DFT results

## adsorbate-free monoclinic WO3(001) surface, ordered monolayer of the phosphonic acid C11H23O3P (R-PO(OH)2 → RPO3H* + H*, R = undec-10-enyl, H* on a surface anion)
BEEF-vdW on rev-vdW-DF2 geometries results
remark: this kind of calculation missed its lab check; at one density or more, protons moved, so the layer isn't quite the equation's product
packing density with the lower energy per molecule (1.84 vs. 3.69): 1.84 molecules/nm²

## bare Ta(110), ordered monolayer of the phosphonic acid C4H11O3P (R-PO(OH)2 → RPO3* + H2, R = butyl)
BEEF-vdW on rev-vdW-DF2 geometries results
remark: this kind of calculation missed its lab check
surface coverage that minimizes the energy per molecule (out of 3.72, 4.35 and 5.21): 3.72 molecules/nm²

## (110) face of bare niobium, ordered monolayer of the thiol C18H38S (R-SH → RS* + ½ H2, R = octadecyl)
optB88-vdW on rev-vdW-DF2 geometries results
remark: this kind of calculation missed its lab check
surface coverage that minimizes the energy per molecule (out of 3.72, 4.34 and 5.21): 4.34 molecules/nm²

## (111) face of bare nickel, ordered monolayer of the alcohol C4H10O (R-OH → RO* + ½ H2, R = butyl)
rev-vdW-DF2 results
remark: this kind of calculation missed its lab check
surface coverage that minimizes the energy per molecule (out of 3.85, 4.81 and 5.5): 4.81 molecules/nm²

## bare SnO2(110) in the rutile structure, ordered monolayer of the amine C8H19N (R-NH2 → RNH2*, R = octyl)
r²SCAN+rVV10 on rev-vdW-DF2 geometries results
remark: this kind of calculation missed its lab check; sensitive to the slab's thickness; at one density or more, not every molecule is bonded to the surface
surface coverage that minimizes the energy per molecule (out of 2.33, 3.11 and 4.66): 2.33 molecules/nm²

## (111) face of bare aluminum, ordered monolayer of the alcohol C10H5F17O (R-OH → RO* + ½ H2, R = 1H,1H,2H,2H-perfluorodecyl)
rev-vdW-DF2 results
remark: this kind of calculation missed its lab check
surface coverage that minimizes the energy per molecule (out of 2.42, 2.9 and 3.63): 2.42 molecules/nm²

## clean β-Ga2O3(010), ordered monolayer of the carboxylic acid C13H26O2 (R-COOH → RCOO* + H*, R = dodecyl, H* on a surface anion)
rev-vdW-DF2 results
remark: this kind of calculation missed its lab check
surface coverage that minimizes the energy per molecule (out of 1.46, 2.91 and 4.37): 1.46 molecules/nm²

## bare ZnO(10-10) in the wurtzite structure, ordered monolayer of the carboxylic acid C19H38O2 (R-COOH → RCOO* + H*, R = octadecyl, H* on a surface anion)
r²SCAN+rVV10 on rev-vdW-DF2 geometries results
remark: this kind of calculation missed its lab check
surface coverage that minimizes the energy per molecule (out of 2.98, 3.98 and 4.47): 2.98 molecules/nm²

## adsorbate-free monoclinic ZrO2(001) surface, ordered monolayer of the phosphonic acid C10H6F17O3P (R-PO(OH)2 → RPO3H* + H*, R = 1H,1H,2H,2H-perfluorodecyl, H* on a surface anion)
optB88-vdW on rev-vdW-DF2 geometries results
remark: this kind of calculation missed its lab check; at one density or more, protons moved, so the layer isn't quite the equation's product; at one density or more, includes a rearrangement of the surface; at one density or more, the reference surface relaxed to a lower form
surface coverage that minimizes the energy per molecule (out of 1.86, 2.48 and 3.73): 1.86 molecules/nm²

## bare GeO2(110) in the rutile structure, ordered monolayer of the amine C18H39N (R-NH2 → RNH2*, R = octadecyl)
r²SCAN+rVV10 on rev-vdW-DF2 geometries results
remark: this kind of calculation missed its lab check; sensitive to the slab's thickness; at one density or more, not every molecule is bonded to the surface
surface coverage that minimizes the energy per molecule (out of 2.8, 3.74 and 4.2): 2.80 molecules/nm²

## (111) face of bare silver, ordered monolayer of the carboxylic acid C12H24O2 (R-COOH → RCOO* + ½ H2, R = undecyl)
BEEF-vdW on rev-vdW-DF2 geometries results
remark: this kind of calculation missed its lab check
surface coverage that minimizes the energy per molecule (out of 3.97, 4.63 and 5.56): 4.63 molecules/nm²

## bare Rh(111), ordered monolayer of the thiol C11H24S (R-SH → RS* + ½ H2, R = undecyl)
rev-vdW-DF2 results
remark: this kind of calculation missed its lab check
surface coverage that minimizes the energy per molecule (out of 4.02, 4.6 and 5.36): 4.02 molecules/nm²